optB86b-vdW on r²SCAN geometries gives Ca in solid solution in Pd2Si (palladium silicide) in P-62m (element-rich limits at μi = μi(pure element) or where a vacancy formation energy reaches zero, other compounds neglected) (remark: the same calculation in r2SCAN missed its lab check; this route is in doubt) an equilibrium activation energy for diffusion by the Pd vacancy mechanism, relative to its most stable site (Pd-rich limit) of 3.66 eV and a Q (V_Pd mechanism, equilibrium, Si-rich, from the most stable site) of 1.57 eV.